Q: What does r2SCAN+rVV10 give for a 2-atom antimony cluster supported on bare β-Si3N4(0001) (minimum-energy piled-up or vertical arrangement) (remark: the surface is metastable, as it has a lower form)?
A: The min. d(Sb–Sb), intracluster is 2.50 angstrom, the minimum distance to surface N atoms is 2.27 angstrom, the total Bader charge of the cluster is 0.21 e, the net spin magnetization of the cluster by Hirshfeld partitioning is 0.0 μ_B and the cluster–support adhesion energy, E_adh (gas-phase cluster fixed in the adsorbed geometry as reference, positive for binding) is 1.46 eV.